DFT results

## Lu<sub>2</sub>S<sub>7</sub>Zr<sub>2</sub> [Fd-3m, #227]
SevenNet-l3i5 (machine-learned potential) results
bulk modulus: 81 GPa

## Ag<sub>2</sub>BaMg [R-3m, #166]
PBEsol results
bulk modulus: 36 GPa

## CoMn<sub>2</sub> [P-3m1, #164]
r2SCAN results
remark: doubtful
bulk modulus: 109 GPa

## BeCdSi2As4 [I-4]
PET-MAD-S 1.6+D3(BJ) (machine-learned potential) results
bulk modulus: 74 GPa

## Mg3ZnGa2Al3 [P-62m]
HSE06 results
bulk modulus: 63 GPa

## F<sub>9</sub>LuSc<sub>2</sub> [R-3, #148]
PBEsol results
bulk modulus: 79 GPa

## CdHgSeTe<sub>3</sub>Zn<sub>2</sub> [Cm, #8]
Stillinger-Weber (force field) results
bulk modulus: 53 GPa

## C<sub>2</sub>Hf<sub>2</sub>NNb [I4mm, #107]
PET-OMAD-S (machine-learned potential) results
bulk modulus: 251 GPa

## CdCs<sub>2</sub>O<sub>2</sub> [I4/mmm, #139]
PBEsol results
bulk modulus: 25 GPa

## BaBiO<sub>6</sub>Pd [P312, #149]
SevenNet-0 (machine-learned potential) results
bulk modulus: 78 GPa

## Br<sub>2</sub>I<sub>2</sub>K<sub>2</sub>Mg [I4/mmm, #139]
SevenNet-0 (machine-learned potential) results
bulk modulus: 18 GPa

## CoCuPt<sub>2</sub> [P4/mmm, #123]
EAM (force field) results
bulk modulus: 214 GPa

## PbHgSe2 [R3m]
LDA results
bulk modulus: 27 GPa

## Al<sub>2</sub>WZn [I4/mmm, #139]
HSE06 results
bulk modulus: 163 GPa

## GeMg<sub>2</sub>O<sub>6</sub>Sn [R3, #146]
PBEsol results
bulk modulus: 162 GPa

## Hg<sub>7</sub>S<sub>2</sub>Se<sub>2</sub>Te<sub>3</sub> [R3m, #160]
PET-OMat-S+D3(BJ) (machine-learned potential) results
bulk modulus: 44 GPa

## AlMo<sub>4</sub>W<sub>3</sub> [Pmmm, #47]
EAM (force field) results
bulk modulus: 236 GPa

## NbMo3CN3 [P3m1]
SevenNet-l3i5 (machine-learned potential) results
bulk modulus: 343 GPa

## Se<sub>2</sub>TeZn<sub>3</sub> [Imm2, #44]
PET-MAD-S 1.6 (machine-learned potential) results
bulk modulus: 55 GPa

## AsGaIn<sub>5</sub>PSb<sub>4</sub> [Cm, #8]
PBEsol results
bulk modulus: 49 GPa

## NiSiTi [P6<sub>3</sub>mc, #186]
HSE06 results
bulk modulus: 178 GPa

## CaMg<sub>2</sub>NSb [P4/mmm, #123]
PET-OMat-S+D3(BJ) (machine-learned potential) results
bulk modulus: 76 GPa

## CdSSeTeZn<sub>2</sub> [C2, #5]
PBEsol results
bulk modulus: 58 GPa

## MgO<sub>3</sub>Pt [R3c, #161]
PBEsol results
bulk modulus: 196 GPa